Calculated properties

TiSi2 [Fddd], freestanding 2.98-nm-thick (001)-oriented thin film, short axis a, long axis c, 14 layers of atoms, ordered N adsorption on the top surface only, areal density 5.1 at./nm², temperature 300 K, transport direction [100] / r²SCAN (remark: not checked against measurements; magnetic here, unlike the bulk, perhaps spuriously; functionals differ widely on its moments) / width-normalised ballistic conductance for a chemical potential shift of -0.2 eV: 23.8 G₀/nm / width-normalised ballistic conductance for a chemical potential shift of -0.1 eV: 21.7 G₀/nm / width-normalised ballistic conductance for a chemical potential shift of +0.1 eV: 19.4 G₀/nm / width-normalised ballistic conductance for a chemical potential shift of +0.2 eV: 19.3 G₀/nm
IrAl3 [P6_3/mmc], freestanding 1.16-nm-thick (0001)-oriented thin film, 9-atomic-layer slab, Al-terminated on both sides, unrelaxed spacing of 1.32 Å to the subsurface Al/Ir layer, T = 300 K, transport along [11-20] / PBEsol on rescaled r2SCAN geometries (remark: not checked against measurements) / width-normalised ballistic conductance for a chemical potential shift of -0.2 eV: 6.93 G₀/nm / width-normalised ballistic conductance for a chemical potential shift of -0.1 eV: 6.56 G₀/nm / width-normalised ballistic conductance for a chemical potential shift of +0.1 eV: 5.46 G₀/nm / width-normalised ballistic conductance for a chemical potential shift of +0.2 eV: 5.59 G₀/nm
OsAl [Pm-3m], free-standing 0.43 nm thick (111) film, 5 atomic layers, both faces Al-terminated, 300 K, current along [1-21] / PBEsol + non-self-consistent spin-orbit coupling on rescaled r2SCAN geometries (remark: not checked against measurements; functionals differ widely on its moments) / Sharvin conductance per unit width: 4.93 G₀/nm / area-normalized ballistic conductance: 0.883 ×10¹⁵ S/m² / specific ballistic conductance (G/A) divided by its bulk value: 0.707 / conductivity normalised by its bulk value at the same constant τ: 0.425
AlRu [Pm-3m], freestanding 4.01-nm-thick (110)-oriented thin film, 19-monolayer film, J ∥ [1-10], 300 K / PBEsol on rescaled r2SCAN geometries (remark: not checked against measurements; a slightly lower magnetic state may exist) / Sharvin conductance per unit width: 51.3 G₀/nm / area-normalized ballistic conductance: 0.994 ×10¹⁵ S/m² / specific ballistic conductance (G/A) divided by its bulk value: 0.725 / conductivity normalised by its bulk value at the same constant τ: 0.590